Computed values

According to r²SCAN + a wind-force scattering model, the jump of one host W atom into a neighboring W vacancy in W5Si3 (I4/mcm) (3.02 Å jump with fractional vector 0.08, 0.28, -0.25, from the 16k W site to the 4b W site) (remark: this method missed its lab check; its sign is often wrong in transition metals) has a wind effective charge–resistivity product K for current along the hop direction (negative if the atom is pushed with the electrons) of -98 micro-ohm cm, an electron-wind coefficient K = Z*_wind ρ for current along c (negative for a push along the electron flow) of 6 micro-ohm cm and an electromigration wind-force coefficient K, Z*_wind·ρ, current ⊥ c (negative when the force is along the electron flow) of -118 micro-ohm cm.
According to PBEsol, Ti-doped polar orthorhombic ZrO₂ (Pca2₁) with Ti on 6.25% of cation sites ((111) film, -3% biaxial strain, Zr₃₀Ti₂O₆₄ SQS cell, homogeneous polarization switching via Pbcm with O crossing the cation planes) (remark: not checked against measurements) has an energy barrier for polarization reversal of 91.5 meV per formula unit, an energy difference between the reversed and initial states at fixed dopant positions of -5.7 meV per formula unit and a spontaneous polarization Ps (half the switched charge along c) of 64.7 μC/cm2.
At the r²SCAN ΔSCF level, the Sn_As defect in zinc-blende GaAs (No. 216) (charge -1, atom: As with 4 Ga at 2.43 to 2.46 Å, 4.1 Å from the defect) (remark: such values missed their lab check; one k-point can split like atoms by about 0.3 eV) shows an EB(As 3d) − EB(As 3d, perfect crystal) of -0.28 eV, an initial-state contribution to the As 3d core-level shift relative to the perfect crystal of -0.27 eV and a final-state term of the As 3d CLS (referenced to the defect-free bulk) of -0.01 eV.
At the HSE06 level, the V_B-Hᵢ associate in cubic BAs (No. 216) (lowest-energy configuration for each charge state) (remark: not checked against measurements) shows a ΔE^f (q = 0, hydrostatic, ΔV/V0 = -1.5%) of 43 meV, a ΔE^f (q = 0, hydrostatic, ΔV/V0 = +1.5%) of -50 meV, a strain-induced change in formation energy of the defect in charge state 0, most favourable orientation, (001) biaxial strain of -2% of 24 meV, a strain-induced change in formation energy of the defect in charge state 0, most favourable orientation, (001) biaxial strain of +2% of -148 meV, a formation energy at -1% strain under [110] uniaxial stress relative to the unstrained crystal, charge state 0, energetically most favourable orientation of -12 meV and a formation energy at +1% strain under [110] uniaxial stress relative to the unstrained crystal, charge state 0, energetically most favourable orientation of -56 meV.
At the ωB97M-V/SMD//B3LYP-D4 level, the intermediate in the aqueous cleavage of the Si-Si bond of Si(OH)3-SiH3 (a cluster model of silicon) by HF with acetic acid (3 further explicit waters, etchant at 1 mol/L, its parts already together, associative path; at this point: adduct) shows a Wiberg bond index of the Si–Si bond to the leaving group of 0.88, a partial charge on the central Si from IAO population analysis of 1.54 e, an intrinsic atomic orbital (IAO) charge of the departing silicon of 0.28 e and a Wiberg bond order of the new Si–F bond of 0.38.
According to r²SCAN+rVV10, CF₂ on clean RuAl(110) (molecular adsorbate, areal density 1.00 nm⁻²) (remark: this method missed its lab check; at best metastable, as a reacted form is lower in r2SCAN+rVV10) has an Ead (negative values indicate attraction to the surface) of -3.11 eV.
At the HSE06+rVV10 on r²SCAN+rVV10 geometries level, one Ir atom on free-standing monolayer h-BN with a single B vacancy, at 4% biaxial tension (remark: the same calculation in r2SCAN+rVV10 missed its lab check) shows a binding energy at the global-minimum site with respect to the free atom, positive if bound of 9.58 eV, an ETS (through-sheet penetration, free atom = 0) of -8.41 eV, an energy of the lowest-energy site referenced to the adatom on the pristine sheet of -8.29 eV and a saddle-point energy for permeation through the sheet, relative to an adatom on the pristine sheet of -7.12 eV.
According to HSE06, the C_Si defect in α-quartz SiO₂ (No. 154) (lowest-energy configuration for each charge state) (remark: not checked against measurements) has a minimum principal component of the elastic dipole tensor for q = 0 (positive = expansive) of -10.0 eV, a median of the three elastic dipole tensor eigenvalues for the defect with charge 0 (positive when the crystal tends to expand) of -8.0 eV and an elastic dipole tensor, max. principal value (q = 0, > 0 for expansion) of -3.9 eV.
At the optB88-vdW//r²SCAN+rVV10 level, an inhibitor layer of (dimethylamino)trimethylsilane (bound by SiMe3(NMe2) → SiC5H14N* + ½ H2) on bare Mo(110) (1.54 nm² cell) (remark: r2SCAN+rVV10 missed its lab check on layers' densities and losses) shows a saturation uptake per unit area, until sites run out or further molecules gain over 1.1 eV less than the first of 2.6 molecules per nm².
At the harmonic transition-state theory on RPBE//rev-vdW-DF2 level, CH₂CHO* + O* → CHCHO* + OH* on W(110) shows a log10 of the forward rate coefficient in s⁻¹ per surface site at 200 °C, for unit coverages of the reactants of -1.2, a log10 of the forward rate coefficient in s⁻¹ per surface site at 300 °C, for unit coverages of the reactants of 1.2, a log10 of the forward rate coefficient in s⁻¹ per surface site at 400 °C, for unit coverages of the reactants of 3.0 and a common logarithm of the rate constant of the back reaction in s⁻¹ per site, at 300 °C and unit coverages of 7.7.
According to r²SCAN+rVV10//rev-vdW-DF2, dissociation of adsorbed BBB into B2* and B* on Si-terminated t-MoSi₂(112) (tetragonal) (remark: not checked against measurements; the surface itself rearranges; an adsorbed atom has sunk below the surface) has an energy of reaction with all species adsorbed separately of 0.27 eV.
According to RPBE + Boltzmann transport with electron-phonon scattering, B2 OsSi (remark: the same calculation in r2SCAN missed its lab check on Hall coefficients for a constant mean free path) has an ordinary RH (295 K, B → 0) of 1.96 ×10⁻¹⁰ m³/C and a Hall mobility limited by electron-phonon scattering at T = 295 K of 40 cm² V⁻¹ s⁻¹.